{"formula": "Si: silicon with 3 Cu added and 1 Si removed, in charge state +1, structure 41f2bc", "xc": "r²SCAN", "energy from the start [eV]": -0.37}